DFT results

Within r²SCAN, C1 Ge1 Pb1 Sn1 (R3m) is found to have a density of electronic states g(E) within roughly 0.4 eV on either side of the Fermi level of 0.203 states/eV per atom. Within DFT-LDA, ordered Ge$_{1.5}$Si$_{1.5}$C (P3m1) is found to have a density of electronic states g(E) within roughly 0.4 eV on either side of the Fermi level of 0.143 states/eV per atom. Within DFT-LDA, AuSbTe2 (R3m) is found to have a density of electronic states g(E) within roughly 0.4 eV on either side of the Fermi level of 0.576 states/eV per atom. Within GGA-PBE, L12 FeCu$_{3}$ (remark: not the ground state; doubtful) is found to have a density of electronic states g(E) within roughly 0.4 eV on either side of the Fermi level of 1.152 states/eV per atom and a DOS spin polarization near E$_{F}$ of -78.23 %. A neutral C vacancy in rock-salt TaC (Fm-3m) (32-atom cell) was studied in GGA-PBEsol, where its density of electronic states g(E) within roughly 0.4 eV on either side of the Fermi level equals 0.324 states/eV per atom. B2 Pb1 V5 (I4/mcm) was studied in LAK, where its density of electronic states g(E) within roughly 0.4 eV on either side of the Fermi level equals 0.561 states/eV per atom. W$_{Zr}$ in Al3 Zr1 (C2/m) (1-in-8 replacement) was studied in r²SCAN, where its density of electronic states g(E) within roughly 0.4 eV on either side of the Fermi level equals 0.283 states/eV per atom. Within GGA-PBEsol, Ga$_{Al}$ (next to 9 Al and 5 Ru) in Al3 Ru2 (I4/mmm) (1-in-27 replacement) is found to have a density of electronic states g(E) within roughly 0.4 eV on either side of the Fermi level of 0.332 states/eV per atom.